LC-ωPBE-D3(BJ)/SMD//B3LYP-D4 gives the aqueous-phase oxidation of GeHF2-SiH3 (a cluster representing SiGe) at the Ge-Si bond by the HO2⁻ ion (stepwise oxidation mechanism, 3 additional explicit waters, etchant concentration 1 mol/L) (remark: this method missed its lab check) a Gibbs free energy of the reactant complex relative to the separated reactants at 25 °C of 16.3 kJ mol⁻¹, a ΔG for forming the first intermediate, an adduct, from the separate reactants at 25 °C of -23.4 kJ mol⁻¹, a Gibbs energy of the second transition state relative to the separated reactants (Si-O forms, Ge-Si breaks and Ge-O breaks, 25 °C) of 35.2 kJ/mol, a free-energy change at 25 °C from the separated reactants to the second intermediate (in which the bond is broken and the site left vacant) of -26.7 kJ mol⁻¹, a Gibbs energy of the third transition state relative to the separated reactants (Ge-O forms and O-O breaks, 25 °C) of 34.0 kJ/mol and a ΔGPC relative to isolated reactants (T = 25 °C) of -500.6 kJ mol⁻¹.

ωB97M-V//ωB97X-D3(BJ) gives the gas-phase ligand exchange Co(acac)2 + BH3 → CoH(acac) + BH2OC(CH3)(CHC(CH3)(O)) (acac: acetylacetonate) a κ_Eckart (highest TS, 100 °C) of 1, a κ_Eckart (highest TS, 200 °C) of 1, a κ_Eckart (highest TS, 300 °C) of 1 and a κ_Eckart (highest TS, 400 °C) of 1.

rev-vdW-DF2 gives Ti(NH2)Cl2/TiN(100) with mixed N/Ti termination (remark: this method missed its lab check) an E_f (vs. Ti(s), HCl(g), NH3(g), H2(g)) of -5.26 eV.

ωB97X-D3(BJ) predicts that the gas-phase reaction Ru(C2H5)Cp(CO)2 + cyclo[NHSiH2NHSiH2] → Ru(NHSiH2NHSiH2CH2CH3)Cp(CO)2 (second reactant: a molecular model of a silazane ring of two Si; surface modeled: silicon nitride) (remark: a structure keeps a stray imaginary mode) has a ΔS of reaction at 1 bar and 298 K of -160.4 J/(mol K) and a ZPE contribution to the enthalpy of reaction of 2.8 kJ mol⁻¹.

r2SCAN predicts that an O atom (bonded to 4 Zn at 1.91 to 2.03 Å) in amorphous Ga-Zn-O with Ga:Zn = 1:5 (quenched structure 2, no defects) (remark: such values missed their lab check; a learned potential made the glass) has a ¹⁷O NMR quadrupolar coupling parameter C_Q of 2.08 MHz and an EFG tensor asymmetry of 0.50.

HISS gives N on O's site in amorphous In-Zn oxide (In:Zn = 2:1) (at an O site originally bonded to Zn at 2.09 Å, In at 2.15 Å, In at 2.17 Å, In at 2.21 Å) (remark: a learned potential made the glass; not checked against measurements, and a related check on crystals missed; one site in one model) a (−/+) level's depth below the conduction band minimum of 0.57 eV and a (−/+) level relative to the valence band maximum of 2.13 eV.

PBEsol predicts that LiCu2Si (Fm-3m, cubic) (remark: not checked against measurements) has a ρ₀λ product (constant mean free path approximation) of 9.03 ×10⁻¹⁶ Ω m².

RPBE + dilute-defect thermodynamics with r2SCAN vibrations predicts that the iridium self-interstitial in Ir (Fm-3m, cubic) (Ir-Ir split interstitial at an Ir site, axis close to ⟨100⟩) (remark: not checked against measurements) has a log10 of the equilibrium defect concentration per lattice site at 400 °C of -51.1.

r2SCAN+rVV10 predicts that H2O2 precursor or reactant on an unpassivated monoclinic HfO2(-111) surface (coverage 0.76 per nm², reacted: split into O2H (on Hf) and H (on O), 1 O-H bond opened) (remark: other products may be lower) has a reactive chemisorption energy, gas-phase reference (negative = exothermic) of -2.32 eV.

rev-vdW-DF2//r2SCAN+rVV10 predicts that the reaction RuO4 → RuO4* (between the inhibitors) at a full inhibitor layer of benzenethiol (bound by PhSH → C6H5S* + ½ H2; 5.4 per nm²), less one molecule per cell, on clean (111) facet of Cu (surface cell area 1.48 nm²) (remark: not checked against measurements; the inhibitors move aside, over an unknown barrier; the top may be a constrained point on the way into the layer) has a TS energy relative to separated reactants of 0.23 eV.

HSE06 (relaxed in HSE06) predicts that V_O in amorphous In-Zn-O (In:Zn = 5:1 at. ratio) (model 6 (174 atoms/cell), Fermi level at EC, reservoir ½O2) (remark: a learned potential made the glass; not checked against measurements) has a sum of the lowest formation energy and the long-range migration barrier, charge +2 of 2.57 eV.

HSE06 ΔSCF on r2SCAN+rVV10 geometries predicts that a surface N atom (bonded to 2 H and Si, and to Hf of the adsorbate; level with the adsorbate-free surface's top heavy atom) beside intact adsorbed HfF4 on (0001)-oriented β-Si3N4 with surface concentrations of 6.0 × 10¹⁴ NH2/cm² and 6.0 × 10¹⁴ NH/cm² (coverage = 0.67/nm2) (remark: its lab check passed, but had no case like this) has a N 1s core-level binding energy (CLBE, from the surface's pre-adsorption vacuum level, aligned to one measured peak) of 403.29 eV and an EB(N 1s) − EB(substrate N 1s) of 2.86 eV.

ωB97M-V//ωB97X-D3(BJ) predicts that the gas-phase dissociative electron attachment e⁻ + RuH(PF3)3 → RuH(PF3)2⁻ + PF3 (remark: not checked against measurements) has a thermochemical threshold at 0 K of -0.55 eV.

HSE06 on r2SCAN geometries predicts that an O atom (neighbours Ga at 1.88 Å (which has 4 O), Ga at 2.00 Å (5 O), Ga at 2.14 Å (6 O); 2.95 Å from the defect) at an O vacancy (charge +1; the missing O was bonded to 1 In and 1 Ga; nearest metals Ga at 1.9 Å, In at 1.9 Å, Ga at 2.7 Å, Zn at 3.0 Å and Ga at 3.6 Å) in a-InGaZnO (In:Ga:Zn = 1:4:1) (remark: a learned potential made the glass; this form is never the stable one in HSE06) has a spin-up minus spin-down s-electron count in the atomic PAW sphere of 0.003 electrons and a np↑ − np↓ within the atomic PAW sphere of 0.037 electrons.

r2SCAN+rVV10 gives the band of the antisymmetric Hf-N stretch of N bonded to two C and Hf (mixed with the rock of CH3 bonded to N; skeletal bend at N bonded to two C and Hf; one mode per cell) at the reacting site after the step O-H* + Hf(NEtMe)4 → O-Hf(NEtMe)3* + HNEtMe on 2×1-reconstructed (100) face of germanium with each row consisting of identically oriented OH–Ge–Ge–H dimers (1.3 nm² surface cell) (remark: the product may have lower forms) an avg. bond length (stretching bonds) of 2.050 angstrom, a Cartesian IFC between the bonded atoms in the bond direction of 16.7 eV/Å² and a share of the assigned vibration in the band of 37 %.

r2SCAN+rVV10 predicts that Mn2 cluster adsorbed on clean GaN(10-10) (putative global minimum, unreacted with the surface) (remark: this method missed its lab check) has an average adatom–adatom binding energy per atom of the cluster, isolated-adatom reference (positive = attractive) of 0.08 eV, an E_detach (one atom to an isolated adatom) of 0.16 eV and a per-atom atomisation energy of the adsorbed cluster into gas-phase atoms, leaving the clean slab of 2.59 eV.